First-principles data

Q: What does r2SCAN give for the hexagonal Ru1 Sc2 Tc3 (112̄3) surface (P6₃/mmc, #194)?
A: The surface energy is 2.5 J/m2.

Task: estimate the r2SCAN result for the tetragonal O1 Pt2 S1 (211) surface (P4̄m2, #115) (remark: may be polar).
Answer: surface energy 1.5 J/m2

Task: estimate the r2SCAN+rVV10 result for the (11-20) surface of Pb2Ge3Te5 (R3m).
Answer: surface energy 0.4 J/m2

Task: estimate the r2SCAN+rVV10 result for the orthorhombic La1 Sb1 Te3 (201) surface (Pnma, #62).
Answer: surface energy 0.4 J/m2

Task: estimate the r2SCAN result for the monoclinic As2 Cs2 O16 Sn1 Ti1 W2 (001) surface (Pm, #6) (remark: may be polar).
Answer: surface energy 0.7 J/m2

Task: estimate the r2SCAN+rVV10 result for the (102) surface of NaFeAlH6 (P42/mmc) (no spin) (remark: may be polar).
Answer: surface energy 0.7 J/m2

Task: estimate the r2SCAN+rVV10 result for the trigonal Ge4 Te5 Zn1 (112̄0) surface (P3m1, #156).
Answer: surface energy 0.5 J/m2

Task: estimate the r2SCAN result for the monoclinic Cd2 Mg1 Sb4 Zn1 (102) surface (P2₁, #4) (remark: perhaps lowered by a distortion).
Answer: surface energy 0.4 J/m2